LDA gives a sheet of V2S3Se (on the lattice of Mo2S3Se) (remark: doubtful) a workfunction of 5.99 eV.

RPBE gives a 2D sheet of NdLaBr4 (strained +3% along both in-plane axes) a workfunction of 3.95 eV.

PBE gives a 2D sheet of SbNbSe4 a workfunction of 5.28 eV.

PBEsol predicts that a sheet of MnGaAlS4 (remark: not the ground state; doubtful) has a workfunction of 3.71 eV.

PBEsol predicts that a 2D sheet of MoReS4 has a workfunction of 4.48 eV.

PBE gives a 2D sheet of VPBr (strained +2% along both in-plane axes) (remark: doubtful) a workfunction of 3.97 eV.

r²SCAN predicts that a 2D sheet of HfSnSe4 (strained +1% along both in-plane axes) has a workfunction of 6.16 eV.

LDA gives a 2D sheet of TaS2 a workfunction of 6.14 eV.